Calculated properties

orthorhombic TlVO3 (No. 57) by r²SCAN → lowest ω_opt(Γ) (< 0 if imaginary) 25.14 cm⁻¹
orthorhombic ordered In0.5Ga0.5P0.5Sb0.5 (No. 25) by GGA-PBE → lowest ω_opt(Γ) (< 0 if imaginary) 56.67 cm⁻¹
hexagonal CeYCo6B4 (No. 191) by GGA-PBEsol → lowest ω_opt(Γ) (< 0 if imaginary) 80.44 cm⁻¹
LaYAl2O6 (R32) by GGA-PBEsol → lowest ω_opt(Γ) (< 0 if imaginary) -85.77 cm⁻¹
HfSe2, two-dimensional (2D) nanosheet, in the unit cell of HfS2 by GGA-PBEsol → lowest ω_opt(Γ) (< 0 if imaginary) 106.0 cm⁻¹
rock salt PbSe, +2% biaxial strain parallel to (111) by PET-OMAD-S (machine-learned potential) → lowest ω_opt(Γ) (< 0 if imaginary) 36.86 cm⁻¹
cubic CsNaMnF6 (No. 216) by MACE-MPA-0 (machine-learned potential) → lowest ω_opt(Γ) (< 0 if imaginary) -64.58 cm⁻¹
L12 Fe3Pt, 12 GPa by GGA-PBEsol → lowest ω_opt(Γ) (< 0 if imaginary) 149.5 cm⁻¹
trigonal AlGa2As3 (No. 156) by GGA-PBEsol → lowest ω_opt(Γ) (< 0 if imaginary) 57.88 cm⁻¹
tetragonal YScN2 (No. 123) by vdW-DF2 → lowest ω_opt(Γ) (< 0 if imaginary) -167.1 cm⁻¹
InGaN2 (R-3m), at 8 GPa by GFN1-xTB (tight binding) → lowest ω_opt(Γ) (< 0 if imaginary) 116.3 cm⁻¹
trigonal Al3PAs2 (No. 156) by GGA-PBE → lowest ω_opt(Γ) (< 0 if imaginary) 68.14 cm⁻¹
monoclinic ordered In0.5Al0.5N (No. 12) by r²SCAN → lowest ω_opt(Γ) (< 0 if imaginary) -160.4 cm⁻¹, ε∞ (isotropic average) 6.591, polarization-averaged long-wavelength refractive index 2.567
hexagonal K3Bi (No. 194) by CHGNet 0.3.0+D3(BJ) (machine-learned potential) → lowest ω_opt(Γ) (< 0 if imaginary) 26.57 cm⁻¹
Tl3AsSe3 (R3m), +1% biaxial strain in the (10-10) plane by GGA-PBE → lowest ω_opt(Γ) (< 0 if imaginary) 17.20 cm⁻¹
monoclinic Pd2CoPtGe4 (No. 6) by MACE-MPA-0 (machine-learned potential) → lowest ω_opt(Γ) (< 0 if imaginary) 74.81 cm⁻¹